Computed values

gas-phase reaction Hf(NMe2) → Hf + NMe2
functional: a collision-limit estimate on ωB97M-V//PBE0-D3(BJ)
remark: not checked against measurements; spin-orbit coupling is treated only roughly
log10 of an upper bound on the high-pressure rate constant in s⁻¹ at 200 °C: -20.4
log10 of an upper bound on the high-pressure rate constant in s⁻¹ at 300 °C: -14.0
log10 of an upper bound on the high-pressure rate constant in s⁻¹ at 400 °C: -9.4

gas-phase reaction NiF → Ni + F
functional: a collision-limit estimate on r²SCAN-D4//PBE0-D3(BJ)
remark: not checked against measurements; a ground state's spin is unsure; the program warned about an electronic state
log10 of an upper bound on the high-pressure rate constant in s⁻¹ at 200 °C: -31.6
log10 of an upper bound on the high-pressure rate constant in s⁻¹ at 300 °C: -23.4
log10 of an upper bound on the high-pressure rate constant in s⁻¹ at 400 °C: -17.7

the gas-phase reaction Sb(nPr)3 → Sb(nPr)2 + nPr
functional: a collision-limit estimate on CCSD(T)//PBE0-D3(BJ)
remark: not checked against measurements
log10 of an upper bound on the high-pressure rate constant in s⁻¹ at 200 °C: -5.9
log10 of an upper bound on the high-pressure rate constant in s⁻¹ at 300 °C: -1.3
log10 of an upper bound on the high-pressure rate constant in s⁻¹ at 400 °C: 2.0

gas-phase reaction Sn(NEt2)4 → Sn(NEt2)3 + NEt2
functional: a collision-limit estimate on ωB97M-V//PBE0-D3(BJ)
remark: not checked against measurements
log10 of an upper bound on the high-pressure rate constant in s⁻¹ at 200 °C: -5.5
log10 of an upper bound on the high-pressure rate constant in s⁻¹ at 300 °C: -0.9
log10 of an upper bound on the high-pressure rate constant in s⁻¹ at 400 °C: 2.4

the gas-phase reaction Ge(NMe2)2(OiPr)2 → Ge(NMe2)2(OiPr) + OiPr
functional: a collision-limit estimate on ωB97M-V//PBE0-D3(BJ)
remark: not checked against measurements
log10 of an upper bound on the high-pressure rate constant in s⁻¹ at 200 °C: -21.9
log10 of an upper bound on the high-pressure rate constant in s⁻¹ at 300 °C: -14.3
log10 of an upper bound on the high-pressure rate constant in s⁻¹ at 400 °C: -9.1

the gas-phase reaction Te(CF3)2 → Te(CF3) + CF3
functional: a collision-limit estimate on PBE0-D3(BJ)
remark: not checked against measurements; spin-orbit coupling is treated only roughly
log10 of an upper bound on the high-pressure rate constant in s⁻¹ at 200 °C: -2.9
log10 of an upper bound on the high-pressure rate constant in s⁻¹ at 300 °C: 1.0
log10 of an upper bound on the high-pressure rate constant in s⁻¹ at 400 °C: 3.7

gas-phase reaction W(vtms)(CO)5 → W(CO)5 + SiMe3(vinyl), vtms: vinyltrimethylsilane
functional: a collision-limit estimate on ωB97M-V//PBE0-D3(BJ)
remark: not checked against measurements
log10 of an upper bound on the high-pressure rate constant in s⁻¹ at 200 °C: 3.2
log10 of an upper bound on the high-pressure rate constant in s⁻¹ at 300 °C: 6.1
log10 of an upper bound on the high-pressure rate constant in s⁻¹ at 400 °C: 8.1

gas-phase reaction MoCl4(NMe2) → MoCl4 + NMe2
functional: a collision-limit estimate on ωB97M-V//PBE0-D3(BJ)
remark: not checked against measurements; unsure, as CCSD(T) disagrees
log10 of an upper bound on the high-pressure rate constant in s⁻¹ at 200 °C: 1.1
log10 of an upper bound on the high-pressure rate constant in s⁻¹ at 300 °C: 4.1
log10 of an upper bound on the high-pressure rate constant in s⁻¹ at 400 °C: 6.2